Br2Cl2ORbV (space group C2)
functional: r2SCAN
K_0: 8 GPa